According to GGA-PBEsol, Ga3PAs2 in Pm has an incompressibility of 75 GPa.
According to DFT-LDA, substitutional arsenic on the sulfur site (As_S) (3-fold site) in monoclinic U₂FeS₅ in C2/c, no. 15 (1 in 20) has a density of states N(E) averaged over approximately EF ± 0.4 eV of 1.519 states/eV per atom, a spin polarisation of the electronic states near the Fermi level of 51.31 %, a total spin magnetic moment of the cell of 14.99 Bohr magnetons and a max. atomic spin moment ms of 1.407 Bohr magnetons.
At the HSE03 level, monoclinic Co₄Si₅ in P2₁/m, no. 11 shows a density of states N(E) averaged over approximately EF ± 0.4 eV of 0.173 states/eV per atom.
According to r²SCAN, orthorhombic LaYPd₂In₄ in Amm2, no. 38 has a calculated E_gap of 0.00 eV.
According to HSEsol, BaMg2AuAg in I4mm has a density of states N(E) averaged over approximately EF ± 0.4 eV of 0.449 states/eV per atom.
At the r²SCAN level, tetragonal NbVB(001) surface in I4/mmm, no. 139 (19.5 Å film) shows an electron work function of 3.54 eV.
At the MACE-MPA-0 (machine-learned potential) level, trigonal Mg₃RhAg₂ in P3̄m1, no. 164 shows an elastic stiffness c44 of 25.90 GPa, a Hill-averaged Poisson ratio of 0.319, a longitudinal wave speed cL in a polycrystal of 4.241 km s⁻¹, a vt (polycrystal) of 2.185 km s⁻¹ and a ΘD (elastic) of 282.2 K.
According to PET-OMat-S (machine-learned potential), substitutional lead on the silicon site (Pb_Si) (3-fold site) in monoclinic Sc₂FeSi₂ in C2/m, no. 12 (1 in 12) has a ΔE_sub of 2.85 eV.
At the GGA-PBEsol level, orthorhombic PbCdSn₂Se₄ in Pmmm, no. 47 shows an E_form of -0.47 eV per atom.
According to HSEsol, FeB-type zirconium monogermanide(001) surface (10.7 Å film) has a density of states N(E) averaged over approximately EF ± 0.2 eV of 0.376 states/eV per atom.
According to DFT-LDA, monoclinic YScAlN₃ in Cm, no. 8 (remark: doubtful: it includes the strain energy of another functional's geometry) has an E_form of -2.03 eV per atom.
At the r²SCAN+D3(BJ)-ATM level, the (10-10) surface of ScV2B6 in P6/mmm (13.6 Å film) shows an E_surf of 4.34 J/m2.
At the MACE-MPA-0 (machine-learned potential) level, Ni substituting for Fe (8-fold site) in Fe5Al6 in C2/m (1 in 15) shows a ΔE_sub of -0.92 eV.
At the GGA-PBEsol level, tetragonal RhCo(100) surface in I4₁/amd, no. 141 (5.4 Å film) shows an avg. NN distance rNN of 2.538 Å, a geometric slab thickness excluding atomic radii of 3.609 Å and a smallest interatomic separation of 2.520 Å.
According to HSE, monoclinic ordered BaIrAl₃.₅In₀.₅ in P2/m, no. 10 has an E_form of -0.56 eV per atom.
At the r²SCAN level, a neutral vacancy on the aluminum sublattice (V_Al) (next to 4 P) in trigonal ordered Ga₀.₂₅Al₀.₇₅P₀.₇₅Sb₀.₂₅ in P3m1, no. 156 (32-atom cell) (remark: doubtful: the moment doesn't fit the electron count, so bands are partly filled on this k-mesh) shows a total spin magnetic moment of the cell of 1.41 Bohr magnetons and a max. atomic spin moment ms of 0.340 Bohr magnetons.
At the rev-vdW-DF2 level, a sheet of Hf2ZrTi2S10 in C2/m (2 layers) shows an ionization potential of 6.27 eV.
At the r²SCAN+D3(BJ) level, trigonal MgYAu₂Zn₂(112̄0) surface in P3̄m1, no. 164 (8.9 Å film) shows an E_surf of 1.49 J/m2.
At the DFT-LDA level, cubic IrPTe(001) surface in P2₁3, no. 198 (6.0 Å film) (remark: doubtful: it includes the strain energy of another functional's geometry) shows an E_surf of 1.44 J/m2.
According to r²SCAN+SOC, a neutral tantalum-on-molybdenum antisite defect (Ta_Mo) in monoclinic Ta₇Mo in P2/m, no. 10 (32-atom cell) has a density of states N(E) averaged over approximately EF ± 0.4 eV of 1.196 states/eV per atom.
At the r²SCAN level, a neutral strontium self-interstitial (Srᵢ) in tetragonal Ba₄Sr₅Ir in I4/mmm, no. 139 (30-atom cell, from the pure elements) shows an energy of formation of 1.51 eV.
According to HSE, tetragonal Ru₄Ir₄Ni(100) surface in I4/mmm, no. 139 (8.0 Å film) has an electron work function of 4.49 eV.
According to HSE, orthorhombic CuFe₂S₃(010) surface in Pnma, no. 62 (9.6 Å film) (remark: doubtful) has a calculated E_gap of 0.96 eV.
At the mBEEF level, a neutral O interstitial in Hf5Zr3N2 in C2/c (40-atom cell, from the pure elements) (remark: doubtful: it includes the strain energy of another functional's geometry) shows an energy of formation of -5.37 eV.